First-principles data

Formula; System; Theory; Remark; Result
amorphous Al2O3 with 7.2 OH per nm²; inhibitor layer of methoxytrimethylsilane (bound by SiMe3(OMe) + H* → SiC3H9* + CH4O), 1.11 nm² cell; ωB97M-V//r²SCAN+rVV10; "r2SCAN+rVV10 missed its lab check on layers' densities and losses; one patch of a glass that a learned potential made; sensitive to the site; the slab has a lower form; this layer may not form"; full-layer coverage, until sites run out or further molecules gain over 0.5 eV less than the first 2.7 molecules per nm²
clean Mo(110) surface; inhibitor layer of acetic acid (bound by AcOH → C2H3O* + O* + ½ H2), 1.54 nm² supercell; optB88-vdW//r²SCAN+rVV10; "r2SCAN+rVV10 missed its lab check on layers' densities and losses; the first product reacted further"; full-layer coverage, until sites run out or further molecules gain over 1.7 eV less than the first 3.9 molecules per nm²
amorphous Si3N4 film surface with NH2 and NH site densities of 4.3 and 4.3 nm⁻², respectively; inhibitor layer of pivalic acid (bound by tBuCOOH + NH2* → C5H9O2* + NH3), 1.16 nm² supercell; HSE06-D3(BJ)//r²SCAN+rVV10; "r2SCAN+rVV10 missed its lab check on layers' densities and losses; one patch of a glass that a learned potential made; the slab has a lower form"; full-layer coverage, until sites run out or further molecules gain over 0.6 eV less than the first 2.6 molecules per nm²
dried amorphous SiO2, with strained, exposed Si and 1.4 free OH per nm²; inhibitor layer of butanethiol (bound by BuSH → C4H9S* + H*, opening a bond of the surface), 1.45 nm² cell; HSE06-D3(BJ)//r²SCAN+rVV10; "r2SCAN+rVV10 missed its lab check on layers' densities and losses; one more molecule would fit; one patch of a glass that a learned potential made; sensitive to the site; the slab has a lower form"; full-layer coverage, until sites run out or further molecules gain over 1.3 eV less than the first 0.7 molecules per nm²
clean W(110) surface; inhibitor layer of butyltrihydroxysilane (bound by Si(nBu)(OH)3 → SiC4H11O3* + ½ H2), 1.48 nm² supercell; optB88-vdW//r²SCAN+rVV10; "r2SCAN+rVV10 missed its lab check on layers' densities and losses; its electronic state is in doubt"; full-layer coverage, until sites run out or further molecules gain over 1.6 eV less than the first 5.4 molecules per nm²
bare TiN(100); inhibitor layer of isopropanol (bound by iPrOH → C3H7O* + ½ H2), 1.78 nm² cell; r²SCAN+rVV10; "this method missed its lab check on layers' densities and losses; its electronic state is in doubt"; full-layer coverage, until sites run out or further molecules gain over 1.0 eV less than the first 5.0 molecules per nm²
non-crystalline HfO2 with 6.7 surface OH groups per square nanometer; inhibitor layer of benzenethiol (bound by PhSH + OH* → C6H5S* + H2O), 1.19 nm² supercell; optB88-vdW//r²SCAN+rVV10; "r2SCAN+rVV10 missed its lab check on layers' densities and losses; one patch of a glass that a learned potential made; the full layer is unfavourable at 200 °C and 100 Pa"; full-layer coverage, until sites run out or further molecules gain over 0.7 eV less than the first 4.2 molecules per nm²
clean Ru(0001) surface; inhibitor layer of 3-hexyne (bound by hexyne → C6H9* + ½ H2), 1.57 nm² supercell; optB88-vdW//r²SCAN+rVV10; r2SCAN+rVV10 missed its lab check on layers' densities and losses; full-layer coverage, until sites run out or further molecules gain over 2.0 eV less than the first 3.2 molecules per nm²
amorphous WO3 with 4.1 OH per nm² (a model of tungsten's native oxide); inhibitor layer of 3-hexyne (bound by hexyne + H* → C6H11*), 1.46 nm² cell; optB88-vdW//r²SCAN+rVV10; "r2SCAN+rVV10 missed its lab check on layers' densities and losses; one patch of a glass that a learned potential made"; full-layer coverage, until sites run out or further molecules gain over 0.5 eV less than the first 2.7 molecules per nm²
clean Cu(111) surface; inhibitor layer of benzotriazole (bound by benzotriazole → C6H4N3* + ½ H2), 1.48 nm² supercell; RPBE//r²SCAN+rVV10; r2SCAN+rVV10 missed its lab check on layers' densities and losses; full-layer coverage, until sites run out or further molecules gain over 0.7 eV less than the first 4.0 molecules per nm²